Calculated properties

We ran PET-MAD-S 1.6 (machine-learned potential) on orthorhombic zirconium platinum silicide ZrPtSi (Pnma) and found that its G_Hill is 81.49 GPa and its Hill-averaged Young's modulus is 209.9 GPa.
When orthorhombic intermetallic CaPtCdSn (Amm2) is calculated with MACE-MPA-0 (machine-learned potential), the G_Hill is 24.95 GPa and the Hill-averaged Young's modulus is 66.05 GPa.
We ran MACE-MPA-0 (machine-learned potential) on rhombohedral zirconium niobium oxide ZrNbO4 (R-3m) and found that its G_Hill is 83.30 GPa, its Hill-averaged Young's modulus is 225.8 GPa, its C11 is 367.4 GPa, its C12 is 175.0 GPa, its C13 is 232.4 GPa and its C33 is 322.5 GPa.
We ran PBEsol+D3(BJ) on fluorite CaF2 and found that its G_Hill is 44.78 GPa, its Hill-averaged Young's modulus is 116.3 GPa, its C11 is 174.7 GPa, its C12 is 56.61 GPa and its C44 is 37.18 GPa. In experiments on it, the shear modulus is 42.5 GPa (fluorite), the Young's modulus is 99 GPa (polycrystal), the C11 is 164.2 GPa (298 K, adiabatic), the C12 is 46 GPa (293 K) and the C44 is 33.8 GPa (cubic, single crystal, 298 K).